DFT results

With HISS, we obtain for Co2Pd3Pt3 (space group Fmmm, No. 69) (remark: not the ground state) a magnetization M of 0.23 μB/atom.
With TM, we obtain for Cu2P2U (space group P-3m1, No. 164) (under biaxial strain of +0.75% in the (10-10) plane) a magnetization M of 0.40 μB/atom.
Calculations on CaFe2Si2 (space group I4/mmm) (-1% uniaxial strain along [001]) with GGA-PBEsol yield a magnetization M of 0.24 μB/atom.
With EV93, we obtain for InMn2Rh3 (space group P4/mmm, No. 123) a magnetization M of 1.39 μB/atom.
With rev-vdW-DF2, we obtain for ordered TiVS0.5Se3.5 (space group P3m1, No. 156) (at the lattice parameters of Ti2Mo2SSe7) a magnetization M of 0.14 μB/atom.
With r²SCAN, we obtain for AlBi2FeO6 (space group P4/mmm, No. 123) a magnetization M of 0.50 μB/atom.
Calculations on InMn3Pt4 (space group I4/mmm, No. 139) with r²SCAN (remark: not the ground state) yield a magnetization M of 1.65 μB/atom.
Calculations on BaMnSb (space group P4/nmm, No. 129) with GGA-PBEsol (remark: not the ground state) yield a magnetization M of 1.31 μB/atom.
Calculations on Co2MnNi4Pd (space group Pmmm, No. 47) with r²SCAN yield a magnetization M of 1.30 μB/atom.
Calculations on Co3Ge (space group Fm-3m, No. 225) with LDA yield a magnetization M of 0.88 μB/atom.
With HSE, we obtain for Co3FePt (space group P21/m, No. 11) a magnetization M of 1.92 μB/atom.
With GGA-PBEsol, we obtain for Al2MnV (space group P4/mmm, No. 123) (under biaxial strain of -3% in the (001) plane) a magnetization M of 0.65 μB/atom.
Calculations on Au4Mg3Mn (space group I4/mmm, No. 139) (under biaxial strain of +2.25% in the (001) plane) with PBEsol+SOC yield a magnetization M of 0.50 μB/atom.
Calculations on SmMn2Sn2 (space group I4/mmm) with HISS (remark: not the ground state) yield a magnetization M of 2.88 μB/atom.
Calculations on Li4O4Rh (space group I4/m, No. 87) with r²SCAN yield a magnetization M of 0.33 μB/atom.
With LDA, we obtain for Mg5MnPt6 (space group Immm, No. 71) (remark: not the ground state) a magnetization M of 0.36 μB/atom.
With r²SCAN, we obtain for NiVO4 (space group P2/c) (-2.25% uniaxial strain along [010], other dimensions held) a magnetization M of 0.17 μB/atom.
With GGA-PBEsol, we obtain for Co6N (space group P-31m, No. 162) (opposite spins on successive (0001) layers) a magnetization M of 0.00 μB/atom.
With GGA-PBEsol, we obtain for FeRu6W (space group P4/mmm, No. 123) (remark: not the ground state) a magnetization M of 0.00 μB/atom.
Calculations on Mn6S4SeTe (space group Cm) (+0.5% uniaxial strain along [001]) with HSE (remark: not the ground state) yield a magnetization M of 2.50 μB/atom.
Calculations on CoFeMn2Ni2 (space group P3m1, No. 156) with r²SCAN yield a magnetization M of 2.25 μB/atom.
Calculations on B2 AlFe (+1.6% biaxial (111) strain at constant perpendicular cell length) with HSE yield a magnetization M of 1.18 μB/atom.
With HSE03, we obtain for Au2MnPt (space group P4/mmm, No. 123) (remark: not the ground state) a magnetization M of 1.23 μB/atom.
Calculations on Li3NpO4 (space group Fmmm, No. 69) with HSE06+SOC yield a magnetization M of 0.21 μB/atom.
With HSE, we obtain for HfZrCo2Pt2Zn2 (space group P-4m2) (on the lattice of HfZrCo2Ni2Zn2) a magnetization M of 0.25 μB/atom.
Calculations on AgF6Ru (space group P-31c, No. 163) (at 10 GPa) with B1WC yield a magnetization M of 0.38 μB/atom.
With LDA, we obtain for CrPt6V (space group P4/mmm, No. 123) a magnetization M of 0.48 μB/atom.
Calculations on a freestanding sheet of CrPS4 with r²SCAN yield a magnetization M of 0.50 μB/atom.
Experimentally, unstrained BiCrO3 (C2/c) has a saturation moment per atom of 0.01 μB (in a saturating field, approximate weak net moment of antiferromagnet, below 120 K). Calculations on BiCrO3 (space group Pm-3m, No. 221) (at the lattice parameters of TiBiO3) with r2SCAN+rVV10 yield a magnetization M of 0.60 μB/atom.
Calculations on Ba2CoNPt (space group P4/mmm, No. 123) (at the lattice parameters of Ca2CoPtN) with WC (remark: doubtful) yield a magnetization M of 0.00 μB/atom.
With MS1, we obtain for Cu3MnZn4 (space group P4/mmm, No. 123) (under biaxial strain of -1.5% in the (100) plane) a magnetization M of 0.34 μB/atom.
Calculations on CoPtY2 (space group P4/mmm, No. 123) (at the lattice parameters of Y2CoNi) with v2-sregTM yield a magnetization M of 0.19 μB/atom.